First-principles data

The band of the bend of OH bonded to Si (2 modes per cell) at the reacting site before the step Y-O-H* + HfCl4 → Y-O-HfCl3* + HCl (earlier: YCp3 binds at O-H and loses Cp as CpH, then H2O replaces the grafted group's Cp with OH, releasing CpH (twice)) on α-cristobalite SiO2(101) with 4.9 single silanols per nm² (1.6 nm² cell) was studied in r2SCAN+rVV10 (remark: such values missed their lab check in r2SCAN+rVV10; one OH had gained or lost an atom beforehand, which the equation doesn't show; noisy force constants), where its harmonic vibrational frequency (intensity-weighted average) equals 988 cm^-1.